DFT results

HfPtSe2Te2 in Cm was studied in SCAN+rVV10, where its density of states within about 0.4 eV of the Fermi level equals 0.166 states/eV per atom. Al₂In₃Sb₆Ti in Pmm2, no. 25 was studied in r²SCAN (remark: doubtful: the cell isn't fully relaxed), where its density of states within about 0.4 eV of the Fermi level equals 0.205 states/eV per atom, its spin polarisation near the Fermi level equals 89.93 % and its largest spin moment on one atom equals 0.940 μB.